First-principles data

Calculations on trigonal Hf1 Li2 N2 in P3̄m1, #164 with HSE06 yield a theoretical electronic band gap of 2.97 eV. With HSE06, we obtain for tetragonal Al1 Mg2 Zr2 in I4/mmm, #139 a V/N of 21.1 Å³ per atom.